{"formula": "Ga7Te10", "sg": "R32, #155", "case": "neutral vacancy on the gallium sublattice (site 3 of 3), 34-atom cell, Te-rich", "xc": "GGA-PBEsol", "formation energy [eV]": 0.94}